Simulation summary

[r2SCAN-L] Mg₂Ga in P6̄2m, magnesium-site cadmium (Cd_Mg) (next to 6 Ga and 6 Mg), 1 in 24: DOS within ~0.4 eV of EF = 0.399 states/eV per atom